## MoNiB₂ (Pnma)
DFT (r2SCAN) results
formation energy: -0.4 eV per atom

## ZnGaSbTe (R3m)
hybrid DFT (HSE06) results
calculated band gap: 1.3 eV

## MgAl₇O (P4/nmm)
DFT (r2SCAN) results
shear modulus: 40 GPa
Young's modulus: 98 GPa

## Mn₇IrO₁₆ (Cmmm)
r²SCAN+U results
shear modulus: 115 GPa
Young's modulus: 296 GPa

## ordered Cd₀.₅Zn₀.₅S (P4̄m2)
Boltzmann equation in the hybrid HSE06 results
ratio of the best direction's lattice thermal conductivity to the worst's at 300 K by the Boltzmann equation in HSE06: 1.04
lattice thermal conductivity in its worst direction at 300 K by the Boltzmann equation in HSE06: 15.38 W/(m K)
mean width of the phonons, as a share of their frequency, in HSE06 at 300 K: 1.2 %
mean lattice thermal conductivity at 300 K by the Boltzmann equation in HSE06: 15.81 W/(m K)

## CH₂O₂F₂·HF (P1̄)
r²SCAN+rVV10 results
volume: 10 Å³ per atom

## CsAlTiO₄ (F4̄3m), (110)-oriented surface
DFT (r2SCAN) results
remark: may be polar
surface energy: 2.0 J/m²

## Cu₂CdSiTe₂Se₂ (Fmm2), (001)-oriented surface
r²SCAN+rVV10 results
surface energy: 0.4 J/m²

## SiS2F12 (R-3)
HSE06+D3 results
volume: 15 Å³ per atom

## Mg₆Pd₃Sn (P3̄m1), (011̄1)-oriented surface
DFT (r2SCAN) results
work function: 3.8 eV

## AlWOF₅ (I4/m)
r²SCAN+U results
volume: 13 Å³ per atom

## Ti2O3F2 (I41/amd)
DFT (r2SCAN) results
electronic permittivity behind the polarons: 4.76

## RbBaP (P4/nmm)
r²SCAN+rVV10 results
volume: 40 Å³ per atom

## Mg₃GeTe (R3m)
r²SCAN+rVV10 results
volume: 27 Å³ per atom

## Hf(CN2)2 (C2/c)
r²SCAN+rVV10 results
density: 4.02 g/cm³
energy above competing phases: 64 meV/atom
cohesive energy: 6.52 eV/atom

## Sc₂GaN (P6₃/mmc)
DFT-PBEsol results
bulk modulus: 117 GPa

## ordered Hf₀.₅Ti₁.₅WAl (Pn3̄m)
DFT-PBEsol results
density: 9.48 g/cm³
energy above competing phases: 100 meV/atom
states at Fermi level: 0.65 per eV per atom

## Fr₂Rb₂Se (R3̄m)
DFT (r2SCAN) results
shear modulus: 2 GPa
Young's modulus: 5 GPa

## Ba2BiMgO6 (Fm-3m)
r²SCAN+rVV10 results
plasma frequency along a: 1.54 eV
plasma frequency along b: 1.54 eV
plasma frequency along c: 1.54 eV
highest plasma frequency of any direction: 1.54 eV

## Os₂TaGa (Fm3̄m)
r²SCAN+rVV10 results
bulk modulus: 299 GPa

## La₆Al₁₄Sn₁₈Ge₂Sb₁₉ (P3̄m1)
DFT (r2SCAN) results
volume: 32 Å³ per atom

## diphosphorus trisulfide (P₂S₃) (P2₁/c)
r²SCAN+rVV10 results
shear modulus: 11 GPa
Young's modulus: 28 GPa

## TaNb2Al (P42/mmc)
DFT (r2SCAN) results
magnetic moment: 0.0 μB per atom

## MnCu₇ (I4/mmm)
DFT (r2SCAN) results
volume: 12 Å³ per atom